Calculated properties

Formula, Functional, Minimum adatom–Mo distance in the ground-state adsorption geometry [Å], "Vertical distance above the outermost atom of the clean surface, at the minimum-energy site [Å]", Bader charge at the lowest-energy site [e], "abs(m_s) of the adatom from Hirshfeld partitioning, lowest-energy adsorption site [Bohr magnetons]"
Na_1 on Mo(110), r2SCAN+rVV10, 3.20, 2.78, 0.81, 0.00